Simulation summary

Compound & System & Theory & Remark & Result \\
\hline
(101) face of alpha-cristobalite SiO$_{2}$ carrying 4.9 hydroxyls per square nanometre as single silanols & Cl atom (in Cl2HMoO2; bonded to Mo; accepting an H bond from O; one of 2 alike) of the adsorbed product of the step O-MoOCl3* + H2O → O-MoOCl2(OH)* + HCl (earlier: MoOCl4 binds at O-H and loses Cl as HCl), coverage 0.61 per nm² & HSE06 ΔSCF on r²SCAN+rVV10 geometries & its lab check passed, but had no case like this; the product may have lower forms & Cl 2p3/2 XPS peak position on a binding-energy scale zeroed at the adsorbate-free surface's vacuum level and calibrated with one measured line 204.49 eV \\
adsorbate-free Ir (111) facet & Cl atom (in Cl3Ge; bonded to Ge) of reacted GeCl4 (split into Cl3Ge (on Ir) and Cl (on Ir)), coverage 0.98 per nm² & PBEsol ΔSCF on r²SCAN+rVV10 geometries & its lab check passed, but had no case like this; other products may be lower; a charge-transfer final state, so the main line may lie higher & chlorine 2p3/2 electron binding energy below the Fermi level after calibration against a single experimental peak 198.63 eV \\
bare α-Al2O3(0001) & Cl atom (bonded to Ti, and to Al of the surface; Cl-Ti 2.66 Å, Cl-surface Al 2.21 Å; one of 2 alike) of intact adsorbed TiCl4, coverage 0.73 per nm² & PBEsol ΔSCF on r²SCAN+rVV10 geometries & its lab check passed, but had no case like this; partly dissociated, with a bond stretched by over 18% & Cl 2p3/2 XPS peak position on a binding-energy scale zeroed at the adsorbate-free surface's vacuum level and calibrated with one measured line 204.20 eV \\
pristine monoclinic HfO$_{2}$($\bar{1}$11) & Cl atom (bonded to 3 Hf of the surface) of the adsorbed product of the step HfCl3* → HfCl2* + Cl* (earlier: HfCl4 dissociates at its bond to Cl), coverage 0.76 per nm² & HSE06 ΔSCF on r²SCAN+rVV10 geometries & its lab check passed, but had no case like this; the product may have lower forms & Cl 2p3/2 XPS peak position on a binding-energy scale zeroed at the adsorbate-free surface's vacuum level and calibrated with one measured line 203.78 eV \\
adsorbate-free Ru (0001) facet & Cl atom (bonded to 3 Ru of the surface; one of 2 alike) of the adsorbed product of the step TiCl3* → TiCl2* + Cl* (earlier: TiCl4 dissociates at its bond to Cl), coverage 0.99 per nm² & r²SCAN ΔSCF on r²SCAN+rVV10 geometries & its lab check passed, but had no case like this; the product may have lower forms & chlorine 2p3/2 electron binding energy below the Fermi level after calibration against a single experimental peak 198.85 eV \\
pristine RuAl(110) & Cl atom (bonded to Al and 2 Ru of the surface) of reacted SiHCl3 (split into Cl2Si (on Ru), H (on Ru) and Cl (on Al and Ru)), coverage 1.00 per nm² & r²SCAN ΔSCF on r²SCAN+rVV10 geometries & its lab check passed, but had no case like this; other products may be lower & chlorine 2p3/2 electron binding energy below the Fermi level after calibration against a single experimental peak 198.84 eV \\